1. ordered Sn0.25Si0.75O2 (No. 71), -3% biaxial strain in the (010) plane: DFT (PBEsol) longest distance from Si to its first shell of neighbours 1.888 Å
2. PdCoSi2 (No. 11), +0.75% uniaxial strain along [100]: DFT (PBE) longest distance from Si to its first shell of neighbours 2.588 Å, mean transverse strain -0.305 %
3. ZrTiSiGe (Pm), at 6 GPa: DFT-LDA longest distance from Si to its first shell of neighbours 2.868 Å, change in volume -3.606 %
4. B31 nickel monosilicide, at 6 GPa: DFT (r2SCAN) longest distance from Si to its first shell of neighbours 2.619 Å, change in volume -3.131 %